Task: estimate the r²SCAN+rVV10 result for Ti(NMe2)4 adsorbed on Ru(0001), with a quarter layer of O in hcp hollows (2×2) (associative (non-dissociative) adsorption at 0.99 nm⁻²).
Answer: minimum N-Ru distance between adsorbate N and surface Ru 2.22 angstrom, minimum Ti-O distance between adsorbate Ti and surface O 1.97 angstrom, maximum adsorption-induced Ti–N bond length change 0.235 angstrom, maximum adsorption-induced C–N bond length change 0.024 angstrom and maximum adsorption-induced C–H bond length change 0.016 angstrom